Computed values

GGA-PBEsol run on orthorhombic hafnium niobium titanium oxide HfNbTi2O8 in #25, substitutional fluorine on the oxygen site (site 8 of 8), 1 in 16 finished: N(E) within ~0.4 eV of EF = 0.333 states/eV per atom
r²SCAN+D3(BJ) run on TlInCl6 in C2 finished: formation energy = -1.17 eV per atom